First-principles data

Calculations on the recoil ejection of SH from the surface of monolayer of MoS2, then modified (added H: 1.4 per nm²) (kick along the outward normal to the group SH as a whole, which has 3 S-Mo bonds to the surface and whose S lies 1.06 Å below the highest atom, 1.40 nm² cell at 0 K) with RPBE on r²SCAN geometries (remark: not checked against measurements) yield a rigid separation energy of neutral SH from the surface (no atoms relaxed) of 2.42 eV.